SrIr2In3 (Cmcm)
functional: r²SCAN
Ir–In nearest-neighbor distance: 2.69 angstrom
Sr–In nearest-neighbor distance: 3.31 angstrom

Pd6Ga2Sb (P-62m)
functional: r²SCAN
K$_{0}$: 140 GPa

Co$_{3}$RhTi$_{4}$ (R$\bar{3}$m)
functional: r²SCAN
net magnetization: 0.37 T
degree of spin polarisation at the Fermi energy: 67 %

Hf2Si (P63/mmc)
functional: r²SCAN
Hf–Si nearest-neighbor distance: 2.73 angstrom
Hf–Hf nearest-neighbor distance: 2.83 angstrom

Lu$_{8}$Te (P$\bar{6}$2m)
functional: r²SCAN
volume-specific absorption cross-section σ$_{abs}$/V of a small sphere in H₂O (400–700 nm): 16 μm²/μm³
volume-specific absorption cross-section σ$_{abs}$/V of a small sphere in H₂O (700–1350 nm): 5.5 μm²/μm³

Ag$_{2}$F$_{8}$PdSn (P$\bar{1}$)
functional: r²SCAN
C$_{44}$: 11.2 GPa
C$_{55}$: 8.3 GPa
C$_{66}$: 20.6 GPa
C$_{14}$: 0.8 GPa
C$_{15}$: -1.8 GPa
C$_{16}$: -0.2 GPa

Ti6NbZn (P4/mmm)
functional: r²SCAN
3d orbital population per Ti atom (occupied states): 3.0
band center ε_3d − E$_{F}$ of occupied Ti states: -1.22 eV
4d orbital population per Nb atom (occupied states): 4.6
band center ε_4d − E$_{F}$ of occupied Nb states: -1.56 eV
3d orbital population per Zn atom (occupied states): 9.9
band center ε_3d − E$_{F}$ of occupied Zn states: -7.02 eV

Na$_{2}$O$_{6}$PbTe (Pnn2)
functional: r²SCAN
formation energy relative to the convex hull: 0.0 meV per atom
cohesion energy: 3.83 eV/atom
mass per unit volume: 6.02 g cm⁻³
spin-orbit-corrected formation energy per atom: -1.365 eV/atom

Ba$_{3}$P$_{4}$Si$_{2}$ (C2/c)
functional: r²SCAN+rVV10
C$_{11}$: 89.8 GPa
C$_{12}$: 39.7 GPa
C$_{13}$: 20.5 GPa
C$_{22}$: 86.3 GPa
C$_{23}$: 17.0 GPa
C$_{33}$: 97.1 GPa

LaYPd2Ga2 (P-3m1)
functional: r²SCAN
absorptive part of the interband relative permittivity at 3 eV: 8.9
absorptive part of the interband relative permittivity at 5 eV: 6.5

Al$_{5}$Cu$_{4}$Sr$_{2}$ (Fmmm)
functional: r²SCAN
C$_{11}$: 129 GPa
C$_{12}$: 42.3 GPa
C$_{13}$: 76.0 GPa
C$_{22}$: 82.3 GPa
C$_{23}$: 42.1 GPa
C$_{33}$: 86.4 GPa

Cl$_{6}$IrRb$_{2}$Tl (Pmmn)
functional: r²SCAN+rVV10
cell volume per atom: 29.3 Å³/atom

C$_{20}$H$_{22}$Br$_{2}$I$_{2}$N$_{8}$O$_{4}$S$_{2}$ (P$\bar{1}$)
functional: HSE
calculated bandgap energy: 3.16 eV

monoclinic RbLiCaI4 (P21/m)
functional: r²SCAN+rVV10
4p orbital population per Rb atom (occupied states): 6.0
band center ε_4p − E$_{VBM}$ of occupied Rb states: -10.15 eV
5p orbital population per I atom (occupied states): 5.7
band center ε_5p − E$_{VBM}$ of occupied I states: -1.31 eV

Bi$_{2}$Pb$_{3}$S$_{4}$Se$_{2}$ (R$\bar{3}$m)
functional: r²SCAN + spin-orbit coupling
valence-band spin splitting Δ$_{v}$: 0.00 meV
linear-in-k valence-band spin-splitting parameter: 0.00 eV Å
spin splitting Δ$_{CB}$: 0.00 meV
spin-splitting coefficient α for conduction electrons: 0.00 eV Å

Br$_{3}$Np (P6$_{3}$/m)
functional: HSE
calculated minimum direct band gap: 3.71 eV